Si(100)-2×1 surface saturated with H–Si–Si–NH2 dimers, all oriented the same way within a row, Cl atom (bonded to B; one of 3 alike) of intact adsorbed BCl3, coverage = 0.85/nm2 by r²SCAN on r²SCAN+rVV10 geometries -> ground-state Bader charge of Cl -0.73 e, QTAIM charge of Cl in the presence of the core hole, including the hole's charge 0.00 e, gain in QTAIM electron population of the adsorbate due to the core hole (exaggerates the charge transfer) 0.15, highest minus lowest initial-state Cl 2p3/2 core-level shift (CLS) among like atoms 0.23 eV
Ru(0001) (clean surface), Cl atom (bonded to Si, and to Ru of the surface; one of 3 alike) of intact adsorbed SiHCl3, coverage = 0.99/nm2 by r²SCAN on r²SCAN+rVV10 geometries (remark: at best metastable, as a reacted form is lower) -> ground-state Bader charge of Cl -0.74 e, QTAIM charge of Cl in the presence of the core hole, including the hole's charge -0.15 e, gain in QTAIM electron population of the adsorbate due to the core hole (exaggerates the charge transfer) 0.54
a-HfO2 functionalized with OH at 6.7 groups/nm², Cl atom (bonded to Ti; accepting 3 H bonds from O; one of 3 alike) of intact adsorbed TiCl4, coverage = 0.84/nm2 by r²SCAN on r²SCAN+rVV10 geometries (remark: one small patch, and a learned potential made the glass; a bond of the surface opens) -> ground-state Bader charge of Cl -0.69 e, QTAIM charge of Cl in the presence of the core hole, including the hole's charge 0.02 e, gain in QTAIM electron population of the adsorbate due to the core hole (exaggerates the charge transfer) 0.17, highest minus lowest initial-state Cl 2p3/2 core-level shift (CLS) among like atoms 0.27 eV